Computed values

Formula & Space group & Case & Functional & net spin moment [μ_B/atom] \\
\hline
Cu2MnSiS3Se & Cm & at 7.5 GPa & r2SCAN0 & 0.6 \\